Simulation summary

Q: What does r²SCAN give for La2MgAl3 (R-3m)?
A: The volume per atom is 24 Å³/atom.

Q: What does r2SCAN+rVV10 give for HfCl2F2 (I4/mmm)?
A: The total magnetic moment per atom is 0.0 μB per atom.

Task: estimate the r2SCAN+rVV10 result for Ag2SeO4 (Fddd).
Answer: crystallographic density Dx 6.12 g/cm^3, signed distance to the hull of all other phases (positive above) -51 meV atom⁻¹ and E_coh 3.49 eV per atom

Task: estimate the HSE result for AuInSe2 (Pccm).
Answer: theoretical Eg 1.8 eV

Q: What does r2SCAN+U give for monoclinic CrSi2O5 (C2/m)?
A: The total magnetic moment per atom is 0.0 μB per atom.

Task: estimate the r2SCAN+U result for monoclinic manganese vanadium oxide (MnV4O5) (P2_1/m).
Answer: formation energy -2.1 eV per atom

Task: estimate the r2SCAN+U result for trigonal strontium manganese oxide (Sr4MnO5) (P3m1).
Answer: maximum magnetic moment on an individual atom 3.80 μB, μ0M 0.00 T and min(E_non-FM) − EFM -85 meV per magnetic atom

Q: What does r²SCAN give for hcp Tc(0001) (P6_3/mmc)?
A: The WF is 4.7 eV.
Experiment gives Tc (P63/mmc) a work function of 4.58 eV (polycrystal).

Q: What does r²SCAN give for cubic Mn3Ni8Al5 intermetallic (Pm-3m)?
A: The maximum magnetic moment on an individual atom is 3.64 μB, the μ0M is 0.87 T, the unsigned degree of spin polarisation at EF is 46 % and the min(E_non-FM) − EFM is 61.3 meV per magnetic atom.

Q: What does GGA-PBE give for rhombohedral calcium manganese nitride (CaMnN2) (R-3m)?
A: The maximum magnetic moment on an individual atom is 2.47 μB, the μ0M is 0.00 T and the min(E_non-FM) − EFM is -42 meV per magnetic atom.

Q: What does GGA-PBE give for hexagonal Mo3Co3As2P (P-62m)?
A: The total magnetic moment per atom is 0.0 μB per atom.

Task: estimate the r²SCAN result for monoclinic manganese cobalt germanide (MnCoGe2) (P2_1).
Answer: volume per atom 13 Å³/atom

Q: What does G0W0@r2SCAN give for trigonal NaLiSiF6 (P321)?
A: The minimum direct G0W0 band gap (r2SCAN starting point) is 13.66 eV and the offset of the smallest direct gap above the band gap in G0W0 starting from r2SCAN is 0.00 eV.

Task: estimate the r²SCAN result for rhombohedral EuPdAg4 intermetallic (R3m).
Answer: modulus of rigidity 33 GPa and elastic modulus (E) 88 GPa

Q: What does r²SCAN give for V2ReNi (Fm-3m)?
A: The crystallographic density Dx is 10.95 g/cm^3, the E_coh is 5.57 eV per atom and the DOS at EF is 1.16 per eV per atom.

Task: estimate the r²SCAN result for monoclinic CaBe(CO3)F2 (Pm) (no spin).
Answer: volume per atom 11 Å³/atom

Q: What does r²SCAN give for hexagonal barium magnesium zinc silicide (Ba3MgZn2Si3) (P-62m)?
A: The volume per atom is 28 Å³/atom.

Q: What does HSEsol give for orthorhombic sodium copper sulfide (NaCuS) (Pnma)?
A: The volume per atom is 20 Å³/atom.

Task: estimate the r2SCAN+rVV10 result for orthorhombic BaInS2Cl (Pmc2_1).
Answer: total magnetic moment per atom 0.0 μB per atom

Q: What does r2SCAN+rVV10 give for orthorhombic gold thallium telluride (Au3Tl2Te2) (Pmmn)?
A: The formation energy is -0.1 eV per atom.

Q: What does HSE give for monoclinic lithium lanthanum ruthenium oxide (LiLa2RuO6) (P2_1/c)?
A: The total magnetic moment per atom is 0.0 μB per atom.

Q: What does r2SCAN+U fit to orders, mean field give for cubic perovskite KMnF3 (Pm-3m) (transition: Néel)?
A: The T_N^MF (total-energy mapping) is 123 K.

Q: What does r²SCAN give for Fe3Ir2 (P-3m1)?
A: The volume per atom is 13 Å³/atom.

Task: estimate the r2SCAN+rVV10 result for rhombohedral BiAl2AsO6 (R3).
Answer: theoretical smallest direct band-gap energy Eg,dir 4.03 eV